Simulation summary

SG4 predicts that As substituting for Al in Pt3Al [P4/mbm] (1 in 8) has a density of states within about 0.4 eV of the Fermi level of 0.511 states/eV per atom.
PBEsol predicts that Y8Si3PTe4 [No. 166] has a density of states within about 0.4 eV of the Fermi level of 0.237 states/eV per atom.
HSE06 predicts that a substitutional iridium impurity at the rhodium site in RhAl3 [No. 136] (1 in every 8 substituted) has a density of states within about 0.4 eV of the Fermi level of 0.155 states/eV per atom.
HSE06 predicts that Y3InN [No. 221] has a density of states within about 0.4 eV of the Fermi level of 0.352 states/eV per atom.
PBEsol gives a substitutional indium impurity at the titanium site (next to 9 Pd and 5 Ti) in Ti3Pd5 [No. 123] (x_In = 16.7%) a density of states within about 0.4 eV of the Fermi level of 0.671 states/eV per atom.
HSE06 gives lanthanum titanium trioxide [No. 2] a density of states within about 0.4 eV of the Fermi level of 0.106 states/eV per atom.
HSE06 gives a substitutional scandium impurity at the titanium site (next to 2 Au, 6 Ga and 4 Ti) in Ti6AuGa5 [No. 71] (1 in every 18 substituted) a density of states within about 0.4 eV of the Fermi level of 0.589 states/eV per atom.
PBEsol gives HfTi3Si4 [No. 26] a density of states within about 0.4 eV of the Fermi level of 0.380 states/eV per atom.
HSE06 gives a substitutional oxygen impurity at the nitrogen site (next to 3 Sc and 3 Ti) in Sc3Ti5N8 [No. 166] (x_O = 12.5%) a density of states within about 0.4 eV of the Fermi level of 0.292 states/eV per atom.
r2SCAN+SOC gives Sr4Nb3O10 [No. 139] a density of states within about 0.4 eV of the Fermi level of 0.252 states/eV per atom.
HSE06 predicts that NiIn2Te4 [No. 82] has a density of states within about 0.4 eV of the Fermi level of 0.606 states/eV per atom.
r2SCAN predicts that a substitutional tungsten impurity at the niobium site in TiNbCo4Ag2 [No. 115] (1 in every 4 substituted) (remark: doubtful) has a density of states within about 0.4 eV of the Fermi level of 0.690 states/eV per atom, a spin polarisation near the Fermi level of -15.99 %, a net spin moment of the cell of 4.167 μB and a largest spin moment on one atom of 1.415 μB.
r2SCAN predicts that Bi substituting for Te (next to 2 Ge, 3 In and 1 Sn) in In2SnGeTe4 [P2/m] (4.17% Bi) has a density of states within about 0.4 eV of the Fermi level of 0.375 states/eV per atom.
r2SCAN+SOC gives Sc4As3Te [P63/mmc] a density of states within about 0.4 eV of the Fermi level of 0.318 states/eV per atom.
HSE06 predicts that a substitutional lead impurity at the antimony site in La6RhSb2 [No. 157] (1 in every 6 substituted) has a density of states within about 0.4 eV of the Fermi level of 0.961 states/eV per atom.
PBEsol gives a substitutional iridium impurity at the vanadium site in a sheet of PdV2Te6 (1 in every 6 substituted) a density of states within about 0.4 eV of the Fermi level of 0.595 states/eV per atom, a spin polarisation near the Fermi level of -5.32 %, a net spin moment of the cell of 1.946 μB and a largest spin moment on one atom of 0.738 μB.